| compound | space group | system | method | remark | result |
|---|---|---|---|---|---|
| PbFeO(BO3) | Pnma, no. 62 | - | r²SCAN+U | - | average on-site force constant of Pb 135 N/m; average on-site force constant of Fe 250 N/m; average on-site force constant of B 586 N/m; average on-site force constant of O 279 N/m |
| Ni3P | Cmcm | - | r2SCAN | - | maximum phonon energy 56 meV |
| BaHgSe2 | Pmc21 | - | r²SCAN+rVV10 and r²SCAN | - | frequency of the strongest IR mode 120 1/cm; integrated IR intensity (strongest peak) 167 km/mol; sum of infrared (IR) band intensities 668 km/mol; maximum polar LO phonon wavenumber 245 1/cm |
| Bi2Ge2Se5 | P-3m1 | - | r²SCAN+rVV10 | - | volume 26 Å3/atom |
| C6H4MoN6O8Zn2 | I-42m, no. 121 | - | r²SCAN+rVV10 and r²SCAN | signs depend on the cell's orientation | piezoelectric polarisation per unit strain, e14 0.00 C/m²; piezoelectric polarisation per unit strain, e36 0.08 C/m² |
| BiI2Br | C2/m, no. 12 | - | r²SCAN+rVV10 | - | phonon free energy Fph(50 K) 11 meV per atom; phonon free energy Fph(100 K) 0.0 meV per atom; phonon free energy Fph(200 K) -38 meV per atom; phonon free energy Fph(298 K) -89 meV per atom; phonon free energy Fph(600 K) -287 meV per atom; phonon free energy Fph(1000 K) -611 meV per atom |
| K2Mn(SeO3)2 | R-3m | at 300 K | r²SCAN+U | - | ω at 50% κph accumulation (100 nm grains) 76 1/cm; ω at 90% κph accumulation (100 nm grains) 235 1/cm |
| Sr3Fe3SbSi2O14 | P321, no. 150 | - | r²SCAN+U | - | rms thermal displacement of Sr atoms parallel to c at 298 K 0.090 Å; root-mean-square displacement of strontium perpendicular to the c axis at 298 K 0.097 Å; rms thermal displacement of Fe atoms parallel to c at 298 K 0.080 Å; root-mean-square displacement of iron perpendicular to the c axis at 298 K 0.088 Å; rms thermal displacement of Sb atoms parallel to c at 298 K 0.066 Å; root-mean-square displacement of antimony perpendicular to the c axis at 298 K 0.082 Å |
| magnesium zirconium tin oxide (Mg2ZrSnO6) | R3, no. 146 | conduction electrons | HSE06 with spin–orbit coupling | - | thermopower S with 1e+18 carriers/cm³ at 900 K -654 μV K⁻¹; thermopower S with 1e+19 carriers/cm³ at 900 K -458 μV K⁻¹; thermopower S with 1e+20 carriers/cm³ at 900 K -278 μV K⁻¹; thermopower S with 1e+21 carriers/cm³ at 900 K -143 μV K⁻¹ |
| intermetallic TiRuIrIn | F-43m, no. 216 | - | r²SCAN with spin–orbit coupling | The undoped crystal's own electrons and holes change the coefficient by 10 μV/K or more up to 10²⁰ per cm³ at 300 K, up to 10²⁰ at 600 K and up to 10²⁰ at 900 K, and the second set's often at heavier doping and lower temperature too. Those values, of which some even have their sign reversed, hang on the overlap, and on giving electrons and holes the same relaxation time. HSE06 gives these bands a gap of 0.26 eV | ni(300 K) 1e+20 cm⁻³; ni(600 K) 1.7e+20 cm⁻³; ni(900 K) 2.7e+20 cm⁻³ |
| CdGeAsP | Cc, no. 9 | at 600 K | r2SCAN | - | lattice thermal conductivity κL 3.8 W m-1 K-1; monoisotopic lattice thermal conductivity 3.8 W m-1 K-1; κph with boundary scattering for 100 nm grains 1.9 W m-1 K-1; lattice thermal diffusivity αL 2.2 mm²/s; volumetric heat capacity at constant volume 1.70 MJ/(m³ K); mode-heat-capacity-weighted average anharmonic linewidth as a percentage of frequency 2.4 |
| silver magnesium gallium selenide (AgMgGaSe3) | Cm, no. 8 | - | r²SCAN+rVV10 and r²SCAN | signs depend on the cell's orientation | piezoelectric modulus d31 2.0 pC/N; piezoelectric modulus d32 -2.2 pC/N; piezoelectric modulus d33 0.3 pC/N; piezoelectric modulus d35 5.0 pC/N |
| GaSi3C3N | Pm, no. 6 | holes | HSE06 with spin–orbit coupling | - | thermopower S with 1e+18 carriers/cm³ at 900 K 690 μV K⁻¹; thermopower S with 1e+19 carriers/cm³ at 900 K 493 μV K⁻¹; thermopower S with 1e+20 carriers/cm³ at 900 K 303 μV K⁻¹; thermopower S with 1e+21 carriers/cm³ at 900 K 150 μV K⁻¹ |
| Ba6As3O | Cmc21 | - | r²SCAN+rVV10 | without LO-TO splitting | highest Γ-point phonon frequency 309 1/cm |
| zirconium digermanide (ZrGe2) | Cmcm, no. 63 | at 600 K | r2SCAN | - | force from third-order IFCs as % of that from second-order IFCs at classical thermal displacements 21; percentage contribution of four-phonon processes to the scattering of heat-carrying phonons 17; percent of lattice heat conduction due to interband phonon tunneling 4 |
| CdAl4P4Se | R3m, no. 160 | - | r²SCAN with spin–orbit coupling | - | undoped electrical conductivity over relaxation time along the a axis at 900 K 0.00016 ×10¹⁸ per Ω m s; σc/τ (undoped, 900 K) 5.1e-05 ×10¹⁸ per Ω m s |
| CaLa2Te4 | I-42d | electrons | r²SCAN with spin–orbit coupling | - | thermopower S with 1e+18 carriers/cm³ at 600 K -617 μV K⁻¹; thermopower S with 1e+19 carriers/cm³ at 600 K -423 μV K⁻¹; thermopower S with 1e+20 carriers/cm³ at 600 K -255 μV K⁻¹; thermopower S with 1e+21 carriers/cm³ at 600 K -123 μV K⁻¹ |
| Ba2LaSbO6 | R-3, no. 148 | - | r2SCAN | - | average on-site force constant of Ba 83 N/m; average on-site force constant of La 234 N/m; average on-site force constant of Sb 562 N/m; average on-site force constant of O 159 N/m |
| SnSiS3 | P2_1/c, no. 14 | - | HSE06 | - | electronic part of the relative permittivity (εel) 6.14; refractive index (RI) 2.48; birefringence magnitude 0.285; sub-bandgap reflectance 0.181; electronic polarizability 18.2 Å³ per formula unit |
| GePS | Pnna | - | r²SCAN+rVV10 | without LO-TO splitting | highest Γ-point phonon frequency 434 1/cm |
| magnesium zinc nitride (Mg2ZnN2) | I4/mmm, no. 139 | at 300 K | r2SCAN | - | ω at 50% κph accumulation (100 nm grains) 155 1/cm; ω at 90% κph accumulation (100 nm grains) 368 1/cm |
| barium rhodium niobium oxide (Ba2RhNbO6) | P6_3/mmc, no. 194 | - | r2SCAN | - | phonon free energy Fph(50 K) 59 meV per atom; phonon free energy Fph(100 K) 57 meV per atom; phonon free energy Fph(200 K) 46 meV per atom; phonon free energy Fph(298 K) 26 meV per atom; phonon free energy Fph(600 K) -70 meV per atom; phonon free energy Fph(1000 K) -255 meV per atom |
| lanthanum silver sulfide (LaAg3S3) | R-3, no. 148 | conduction electrons | r²SCAN with spin–orbit coupling | - | thermopower S with 1e+18 carriers/cm³ at 900 K -483 μV K⁻¹; thermopower S with 1e+19 carriers/cm³ at 900 K -288 μV K⁻¹; thermopower S with 1e+20 carriers/cm³ at 900 K -121 μV K⁻¹ |
| CuC3N3H4Br | P-1, no. 2 | conduction electrons | r²SCAN with spin–orbit coupling | - | (PF/τ)_max (300 K) 13 ×10¹⁰ W/(m K² s); (PF/τ)_max (600 K) 15 ×10¹⁰ W/(m K² s); (PF/τ)_max (900 K) 16 ×10¹⁰ W/(m K² s) |